Computed values

surface reaction cyclo[CH2CHCHCHCHCH](ads) → C6H6(ads) + H(ads) on Rh(100); rev-vdW-DF2 (remark: this method missed its lab check; the saddle is mainly another motion than the bond's breaking); activation barrier from the adsorbed reactant 0.22 eV
Cl transfer from adsorbed SiCl3CH2CHCH2 to the Ni/Si-terminated NiSi(010) surface (unit cell with b < a < c) to give SiCl2CH2CHCH2* and Cl*; RPBE//rev-vdW-DF2 (remark: the saddle is mainly another motion than the bond's breaking); activation barrier from the adsorbed reactant 0.78 eV; energy of the transition state relative to the gas-phase reactant 0.07 eV
Al(CH3)3* dissociation into Al(CH3)2* and CH3* on I-precovered Mo(110) (5.3 I/nm²), slab area 1.12 × 10⁻¹⁴ cm² per cell; r2SCAN+rVV10//rev-vdW-DF2 (remark: the same calculation in rev-vdW-DF2 missed its lab check on clean surfaces' barriers; getting through the layer probably has a higher barrier; DFT didn't follow the whole path; the top lies below the separated reactants or products); activation barrier from the adsorbed reactant -0.04 eV; energy of the transition state relative to the gas-phase reactant -0.58 eV
HCOOH* → HCOO* + H* on Ru(0001) precovered with 2.9 PF3/nm², slab area 1.02 × 10⁻¹⁴ cm² per cell; optB88-vdW//rev-vdW-DF2 (remark: the same calculation in rev-vdW-DF2 missed its lab check on clean surfaces' barriers); activation barrier from the adsorbed reactant 0.37 eV; reverse activation barrier from the separately adsorbed products 1.35 eV; energy of the transition state less that on the clean surface, both relative to the gas -0.11 eV